Q: What does DFT-r2SCAN give for orthorhombic Zn$_2$SiO$_5$ (#44)?
A: The calculated density is 3.65 g/cm3, the E$_{compound}$ − E$_{competing}$ phases is 115 meV/atom and the cohesive energy per atom is 4.60 eV atom⁻¹.

Task: estimate the DFT-PBEsol result for hexagonal Zr$_4$SnB$_2$N$_2$ (#187).
Answer: formation enthalpy -1.31 eV atom⁻¹